formula, space group, case, functional, remark, ΔEf [eV]
orthorhombic ordered PbS0.8Te0.2, Immm, "neutral sulfur monovacancy (site 2 of 2), relative to the pure elements, supercell of 30 atoms", PBEsol, -, 2.14
tetragonal ordered Ba0.0625Sr0.9375, P4/mmm, "neutral strontium monovacancy (site 3 of 7), 32-atom simulation cell, Sr-rich chemical potentials", PBEsol, -, 1.09
rhombohedral Ba6Ni5O15, R32, "neutral barium monovacancy (8-fold site), relative to the pure elements, supercell of 26 atoms", PBEsol, -, 6.59
monoclinic YCu4Ga8, C2/m, "neutral copper monovacancy, relative to the pure elements, supercell of 26 atoms", r²SCAN+D3(BJ), -, 0.22
tetragonal ZrWO4, I41/amd, "neutral neon at an interstitial site, relative to the pure elements, supercell of 24 atoms", HSE06, doubtful: it includes the strain energy of another functional's geometry, 3.85
trigonal HfZr2S4Se2, P-3m1, "neutral zirconium-on-hafnium antisite, relative to the pure elements, supercell of 63 atoms", LAK, doubtful: it includes the strain energy of another functional's geometry, 0.09
tetragonal WMnPd14, P4/mmm, "neutral tungsten-on-palladium antisite (site 4 of 5), relative to the pure elements, supercell of 32 atoms", MACE-MPA-0 (machine-learned potential), -, 0.04
Cd5Se2Te3, Imm2, "neutral Te vacancy (site 2 of 2), 30-atom cell, from the pure elements", r2SCAN, -, 2.77
rhombohedral KBiSe2, R3m, "neutral bismuth monovacancy, relative to the pure elements, supercell of 28 atoms", vdW-DF2, -, 3.81
Cs2KCdF6, C2/m, "neutral O interstitial, 30-atom cell, from the pure elements", PBEsol, -, 1.86
hexagonal HfTaPd6, P63/mmc, "neutral hafnium monovacancy, relative to the pure elements, supercell of 48 atoms", HSE06, doubtful: it includes the strain energy of another functional's geometry, 2.65
In3Ga3P5As, P3m1, "neutral P vacancy (site 4 of 5), 36-atom cell, from the pure elements", LDA, doubtful: it includes the strain energy of another functional's geometry, 2.72